{"compound": "YVO3", "space_group": "C2/c", "method": "r2SCAN+U", "electron density-of-states effective mass [m_0]": 9.3, "Nc at 300 K [cm^-3]": 7.2e+20, "separation between the lowest conduction band and the next one of the same spin [eV]": 0.06, "effective mass (holes) [m_0]": 16, "m*_DOS,h [m_0]": 13, "effective density of states in the valence band at 300 K [cm^-3]": 1.2e+21}